r2SCAN+rVV10 predicts that YHgSTe (R-3m, rhombohedral) has a near-Fermi-level density of states (DOS, window half-width ≈ 0.2 eV) of 0.632 states/eV per atom.